DFT results

- AsKS$_2$ in #166: PET-OMat-S (machine-learned potential) bulk modulus 46 GPa
- InPd2Sb in P-6m2: DFT (PBEsol) bulk modulus 120 GPa
- C$_4$Nb$_3$Ti in #221: DFT (PBEsol) bulk modulus 310 GPa
- hcp Zr, at 1.5 GPa: PET-OMAD-S (machine-learned potential) bulk modulus 92 GPa; vs lab value: Zr (hexagonal, P63/mmc) at ambient pressure: bulk modulus 91 GPa